monoclinic hafnia (P2_1/c, No. 14), In-Li pair (In(Hf)–Li(i)), charge +1, spin 1/2, about C1 symmetry, nucleus: O with 2 Hf at 2.07 to 2.11 Å, 1 In at 2.28 Å and 1 O at 2.33 Å, 2.33 Å from the atom with the most spin by r2SCAN on HSE06 geometries (remark: in a test radical the isotropic part was over 25% off the all-electron value) -> isotropic ¹⁷O hyperfine constant A_iso -66.6 MHz, uniaxial hyperfine constant b of the oxygen-17 nucleus (A∥ = a + 2b) -64.1 MHz
sapphire (aluminum oxide), Si-Zr pair (Si(Al)–Zr(Al)), charge +1, spin 1/2, about C1 symmetry, nucleus: O with 4 Al at 1.89 to 1.99 Å, 3.05 Å from the atom with the most spin by hybrid DFT (HSE06) (remark: this charge is never the stable one) -> isotropic ¹⁷O hyperfine constant A_iso -10.1 MHz, uniaxial hyperfine constant b of the oxygen-17 nucleus (A∥ = a + 2b) -1.18 MHz, electric quadrupole interaction constant eQV_zz/h of O-17 2.48 MHz, asymmetry of the EFG tensor 0.16, ∫(ρ↑ − ρ↓) dV over the atom's Voronoi cell 0.012 electrons, s-projected spin magnetization within the atom's PAW sphere 0.001 electrons